First-principles data

compound; space group; system; theory; remark; r2SCAN E_act for surface dissociation of H2 (gas-phase initial state) [eV]; H2 dissociation TS energy (r2SCAN) [eV]; E_FS(H2 dissociation, adjacent fragments, r²SCAN) [eV]
iron aluminum boride (Fe2AlB2); Cmmm; (010) face; r2SCAN; on (010), nearest to Fe; 0.27; 0.27; -0.08